DFT results

In_5 on hydroxylated m-HfO2(-111) (2.3 terminal and 2.3 bridging OH groups per nm²), lowest flat-lying form
functional: r2SCAN+rVV10
remark: the flat form isn't level
r_min(In-In) within the cluster: 2.89 Å
d_min(O_surf): 2.33 Å
sum of the Bader charges of the cluster atoms: 0.67 e
μ_spin(cluster), Hirshfeld: 0.6 μB
cluster–support adhesion energy, E_adh (gas-phase cluster fixed in the adsorbed geometry as reference, positive for binding): 2.82 eV

2-atom In cluster on TiN(111) capped by 1 ML NH occupying the N sites of the following layer, lowest flat-lying form
functional: r2SCAN+rVV10
remark: an idealized termination
r_min(In-In) within the cluster: 3.33 Å
d_min(N_surf): 2.35 Å
sum of the Bader charges of the cluster atoms: 1.28 e
μ_spin(cluster), Hirshfeld: 0.0 μB
cluster–support adhesion energy, E_adh (gas-phase cluster fixed in the adsorbed geometry as reference, positive for binding): 2.45 eV

a 2-atom In cluster on θ-TaN(0001), with a full layer of NH in the places of the next N, lowest flat-lying form
functional: DFT (PBEsol)
remark: an idealized termination
r_min(In-In) within the cluster: 3.21 Å
d_min(H_surf): 2.39 Å
sum of the Bader charges of the cluster atoms: 1.03 e
μ_spin(cluster), Hirshfeld: 0.0 μB
cluster–support adhesion energy, E_adh (gas-phase cluster fixed in the adsorbed geometry as reference, positive for binding): 2.32 eV